DFT results

With r²SCAN, we obtain for TaMoIrPt (space group Pmmm) a number of electrons in occupied 5d states per Pt atom of 8.7 and a DOS-weighted average of E − E$_F$ over occupied Pt 5d states of -4.43 eV.
Calculations on KNiTc$_2$O$_8$ (space group C2/m) with r²SCAN+U yield a number of electrons in occupied 2p states per O atom of 4.8 and a DOS-weighted average of E − E$_F$ over occupied O 2p states of -5.34 eV.
Calculations on triclinic C13H11CdNO7 (space group P-1, #2) with r²SCAN+rVV10 yield a number of electrons in occupied 2p states per N atom of 3.2, a VBM-referenced center of mass of the occupied N 2p partial DOS of -6.93 eV, a number of electrons in occupied 1s states per H atom of 0.6, a VBM-referenced center of mass of the occupied H 1s partial DOS of -6.42 eV, a number of electrons in occupied 4d states per Cd atom of 10 and a VBM-referenced center of mass of the occupied Cd 4d partial DOS of -6.28 eV.
Calculations on AcZnAl3 (space group I4mm) with r²SCAN yield a number of electrons in occupied 6d states per Ac atom of 2.5, a DOS-weighted average of E − E$_F$ over occupied Ac 6d states of -2.75 eV, a number of electrons in occupied 5f states per Ac atom of 0.5, a DOS-weighted average of E − E$_F$ over occupied Ac 5f states of -2.87 eV, a number of electrons in occupied 3d states per Zn atom of 9.9 and a DOS-weighted average of E − E$_F$ over occupied Zn 3d states of -7.83 eV.
With r²SCAN+rVV10, we obtain for Ca$_6$PN (space group C2/m) a number of electrons in occupied 3p states per P atom of 5.0, a DOS-weighted average of E − E$_F$ over occupied P 3p states of -2.44 eV, a number of electrons in occupied 2p states per N atom of 4.9 and a DOS-weighted average of E − E$_F$ over occupied N 2p states of -2.58 eV.
With r²SCAN, we obtain for Ni$_4$InSi (space group Pmc2$_1$) a number of electrons in occupied 3d states per Ni atom of 8.9, a DOS-weighted average of E − E$_F$ over occupied Ni 3d states of -1.92 eV, a number of electrons in occupied 5s states per In atom of 1.2, a DOS-weighted average of E − E$_F$ over occupied In 5s states of -6.72 eV, a number of electrons in occupied 5p states per In atom of 2.5 and a DOS-weighted average of E − E$_F$ over occupied In 5p states of -3.91 eV.
Calculations on C$_{14}$H$_{16}$CuF$_6$N$_8$O$_6$S$_2$ (space group P$\bar{1}$) with r²SCAN+rVV10 yield a number of electrons in occupied 2p states per N atom of 3.4, a VBM-referenced center of mass of the occupied N 2p partial DOS of -5.33 eV, a number of electrons in occupied 1s states per H atom of 0.6, a VBM-referenced center of mass of the occupied H 1s partial DOS of -6.84 eV, a number of electrons in occupied 3p states per S atom of 1.4 and a VBM-referenced center of mass of the occupied S 3p partial DOS of -6.77 eV.
Calculations on ZrP$_2$S$_8$ (space group P$\bar{4}$n2) with r²SCAN+rVV10 yield a number of electrons in occupied 4d states per Zr atom of 2.7, a number of electrons in occupied 3p states per P atom of 2.8, a number of electrons in occupied 3p states per S atom of 4.4 and a VBM-referenced center of mass of the occupied S 3p partial DOS of -2.92 eV.
Calculations on Cs2NaUOF5 (space group I4mm) with r²SCAN+U yield a number of electrons in occupied 2p states per O atom of 4.7, a VBM-referenced center of mass of the occupied O 2p partial DOS of -3.11 eV, a number of electrons in occupied 2p states per F atom of 5.6 and a VBM-referenced center of mass of the occupied F 2p partial DOS of -5.53 eV.
With r²SCAN, we obtain for Mg3Ta2Al18 (space group Fd-3m) a number of electrons in occupied 5d states per Ta atom of 4.7, a DOS-weighted average of E − E$_F$ over occupied Ta 5d states of -2.74 eV, a number of electrons in occupied 3p states per Al atom of 2.2 and a DOS-weighted average of E − E$_F$ over occupied Al 3p states of -4.01 eV.
Calculations on RbLiSb$_2$Se$_4$ (space group Cmcm) with r²SCAN+rVV10 yield a number of electrons in occupied 4p states per Rb atom of 6.0, a VBM-referenced center of mass of the occupied Rb 4p partial DOS of -11.00 eV, a number of electrons in occupied 5s states per Sb atom of 1.9, a VBM-referenced center of mass of the occupied Sb 5s partial DOS of -8.58 eV, a number of electrons in occupied 5p states per Sb atom of 2.4 and a number of electrons in occupied 4p states per Se atom of 4.7.
With r²SCAN, we obtain for PtSi (space group P4/nmm) a number of electrons in occupied 5d states per Pt atom of 8.9, a DOS-weighted average of E − E$_F$ over occupied Pt 5d states of -5.14 eV, a number of electrons in occupied 3p states per Si atom of 2.7 and a DOS-weighted average of E − E$_F$ over occupied Si 3p states of -5.62 eV.
Calculations on Ag$_5$InGa$_2$ (space group Immm) with r²SCAN yield a number of electrons in occupied 4d states per Ag atom of 9.8, a DOS-weighted average of E − E$_F$ over occupied Ag 4d states of -5.24 eV, a number of electrons in occupied 5s states per In atom of 1.2, a DOS-weighted average of E − E$_F$ over occupied In 5s states of -5.53 eV, a number of electrons in occupied 5p states per In atom of 2.2 and a DOS-weighted average of E − E$_F$ over occupied In 5p states of -3.94 eV.
Calculations on NaCl-type InSe with r²SCAN yield a number of electrons in occupied 5s states per In atom of 1.4, a DOS-weighted average of E − E$_F$ over occupied In 5s states of -4.68 eV, a number of electrons in occupied 5p states per In atom of 1.4, a number of electrons in occupied 4p states per Se atom of 4.5 and a DOS-weighted average of E − E$_F$ over occupied Se 4p states of -3.83 eV.
Calculations on TiNbCr$_4$ (space group F$\bar{4}$3m) with r²SCAN yield a number of electrons in occupied 3d states per Ti atom of 2.7, a DOS-weighted average of E − E$_F$ over occupied Ti 3d states of -1.75 eV, a number of electrons in occupied 4d states per Nb atom of 4.2, a DOS-weighted average of E − E$_F$ over occupied Nb 4d states of -2.20 eV, a number of electrons in occupied 3d states per Cr atom of 5.2 and a DOS-weighted average of E − E$_F$ over occupied Cr 3d states of -2.02 eV.
Calculations on Cs$_3$Rb$_2$BaBr$_6$ (space group C2/m) with r²SCAN+rVV10 yield a number of electrons in occupied 5p states per Cs atom of 6.0, a DOS-weighted average of E − E$_F$ over occupied Cs 5p states of -11.53 eV, a number of electrons in occupied 4p states per Rb atom of 6.0, a DOS-weighted average of E − E$_F$ over occupied Rb 4p states of -13.90 eV, a number of electrons in occupied 5p states per Ba atom of 5.8 and a DOS-weighted average of E − E$_F$ over occupied Ba 5p states of -15.93 eV.